crystal, case, method, remark, "E_seg,min (from a substitutional site in bulk RuAl, negative if bound) [eV]"
Ru-substituting Al at the [001] symmetric tilt Σ5 (310) grain boundary in CsCl-type RuAl, antisite areal density 1/0.84 nm⁻², r2SCAN, not checked against measurements, -0.97